Calculated properties

DFT-HSE06 predicts that the P_N–Li_Ga center in GaN (charge +1, spin 1/2, about C1 symmetry, nucleus: Ga with 4 N at 1.93 to 1.99 Å, 3.01 Å from the atom with the most spin) (remark: this charge is never the stable one; rough, as it's sensitive to the k-mesh; the isotropic part lacks core polarization) has a principal value of A(⁶⁹Ga) closest to zero of 20.7 MHz, an intermediate-magnitude principal value of the ⁶⁹Ga hyperfine tensor of 21.5 MHz and a largest-magnitude principal value of the ⁶⁹Ga hyperfine tensor of 27.3 MHz.